Calculated properties

Q: What does DFT (LDA) give for Cd₃SeTe₂ (C2/c)?
A: The DOS near EF (about ±0.4 eV) is 0.350 states/eV per atom.

Q: What does AM05 give for Ti₂MoNi (Cmmm)?
A: The DOS near EF (about ±0.4 eV) is 0.922 states/eV per atom.

Task: estimate the DFT (r2SCAN) result for Sr₂Mg₂Zn₃AgSi₄ (Cm).
Answer: DOS near EF (about ±0.4 eV) 0.230 states/eV per atom

Q: What does PBEsol+SOC give for Pt₄Ag (C2/m)?
A: The DOS near EF (about ±0.4 eV) is 1.112 states/eV per atom.

Task: estimate the DFT (r2SCAN) result for Sr₄NiPtZn₂N₂ (I4/mmm).
Answer: DOS near EF (about ±0.4 eV) 0.647 states/eV per atom, maximum phonon frequency at Γ (simulation cell) 827.8 1/cm and Sr₂NiZnN–Sr₂PtZnN mixing energy (P4/mmm endmembers as reference) -9.480 meV atom⁻¹

Task: estimate the r2SCAN+SOC result for ZrZnAlIn (Pmmm).
Answer: DOS near EF (about ±0.4 eV) 0.251 states/eV per atom

Q: What does BLYP give for Mo8Al3B (P422)?
A: The DOS near EF (about ±0.4 eV) is 0.719 states/eV per atom.

Q: What does SCAN give for RhAuNi₂Ge₂ (P4mm)?
A: The DOS near EF (about ±0.4 eV) is 0.239 states/eV per atom.

Task: estimate the hybrid DFT (HSE06) result for Zn₃Al (Pm-3m).
Answer: DOS near EF (about ±0.4 eV) 0.262 states/eV per atom and maximum phonon frequency at Γ (simulation cell) 253.7 1/cm

Task: estimate the DFT (r2SCAN) result for ordered ThSi₀.₇₅Ge₀.₂₅Se (C2/m).
Answer: DOS near EF (about ±0.4 eV) 0.180 states/eV per atom and maximum phonon frequency at Γ (simulation cell) 308.8 1/cm

Q: What does DFT (r2SCAN) give for Mg₂AgZnHg₂ (C2/m)?
A: The DOS near EF (about ±0.4 eV) is 0.267 states/eV per atom and the maximum phonon frequency at Γ (simulation cell) is 228.8 1/cm.

Task: estimate the optB86b-vdW result for ordered TaTe₁.₂₅Se₀.₇₅ (Cm).
Answer: DOS near EF (about ±0.4 eV) 0.544 states/eV per atom

Task: estimate the r2SCAN+SOC result for Cu₂GaS₃ (Cm).
Answer: DOS near EF (about ±0.4 eV) 0.497 states/eV per atom

Q: What does BEEF-vdW give for CaLaPd₂As₂ (C2/m)?
A: The DOS near EF (about ±0.4 eV) is 0.411 states/eV per atom.

Q: What does PBEsol+U+SOC give for BaEuRu₂Ir₂Ge₄ (C222)?
A: The DOS near EF (about ±0.4 eV) is 0.450 states/eV per atom, the maximum local spin moment is 6.674 Bohr magnetons and the largest magnitude of the atomic orbital moment μL is 0.047 Bohr magnetons.

Task: estimate the HSE12s result for Ti₂Ta₂Mo (P-1).
Answer: DOS near EF (about ±0.4 eV) 0.920 states/eV per atom